| Formula | Symmetry | Functional | Remark | Result |
|---|---|---|---|---|
| cobaltous oxide (CoO) | Pm-3n, #223 | r2SCAN+U | - | calculated band gap 1.63 eV |
| Mo7ReSi16 | P4/mmm, #123 | DFT (PBEsol) | - | volume 13.2 Å³ per atom |
| AlRuVO5 | P2_1/c, #14 | r2SCAN+U | - | largest atomic moment 1.44 μB; magnetisation 0.00 T; size of the spin polarisation at Fermi level 0.00 % |
| VW2O6 | P4_2/mnm, #136 | r2SCAN+U | - | formation energy -2.21 eV per atom |
| Hf2TeO6 | C2/c, #15 | r2SCAN+rVV10 | - | density 8.59 g/cm³; energy above competing phases 101 meV/atom; cohesive energy 6.52 eV/atom |
| CoNi7 | Fm-3m, #225 | DFT (r2SCAN) | - | magnetic moment 0.86 μB per atom |
| CrTiF8 | I4/mcm | r2SCAN+U+rVV10 | - | formation energy -2.98 eV per atom |
| CaTiRhAgBi3 | P2_1/m, #11 | DFT (r2SCAN) | the magnetic order is undecided | magnetic moment 0.06 μB per atom |
| CsTlI2Br2 | Pnna, #52 | hybrid DFT (HSE06) | - | magnetic moment 0.00 μB per atom |
| BeAs2O6 | C2, #5 | diffusion Monte Carlo on cohesion (with LDA's fixed nodes, against r2SCAN+rVV10) | - | correction by diffusion Monte Carlo to the cohesive energy -0.10 eV per atom |
| Sb2Po2Se | Pnma | r2SCAN+D4 | - | formation energy -0.08 eV per atom |
| Ir3BSb | P2_1/m, #11 | r2SCAN+rVV10 | - | calculated band gap 0.00 eV |
| (201)-oriented Fe2AlB2 surface | Pbam, #55 | DFT (r2SCAN) | - | surface energy 2.23 J/m² |
| Nb2SeS2 | C222_1, #20 | r2SCAN+rVV10 | - | volume 19.1 Å³ per atom |
| Cs4CuGaPo4 | I222 | r2SCAN+rVV10 | - | magnetic moment 0.00 μB per atom |
| VGaSi2 | C2, #5 | DFT (r2SCAN) | - | volume 14.4 Å³ per atom |